Calculated properties

CrMnP (space group P-62m) / r²SCAN / m(Cr): 3.14 Bohr magnetons / m(Mn): -3.18 Bohr magnetons
Ni2PtCu (space group I4/mmm, #139) / r²SCAN / m(Ni): 0.77 Bohr magnetons / m(Pt): 0.30 Bohr magnetons